{"formula": "Al_Si near the Si3N4/Al0.25Ga0.75N polar-face interfaces", "case": "within amorphous Si3N4, 1.7 Å from interface 1 (Al0.25Ga0.75N (0001), metal face, against Si3N4), 4 N neighbours at the site", "xc": "hybrid DFT (HSE06)", "remark": "one site in one model; this method missed its lab check; includes rebonding", "position of the vertical 0 → -1 level above the top of the valence band of Al0.25Ga0.75N [eV]": 2.22, "Franck-Condon shift in the final state of the 0 → -1 charge transition [eV]": 1.07, "mass-weighted displacement ΔQ between charge states 0 and -1 [amu^½ Å]": 5.5}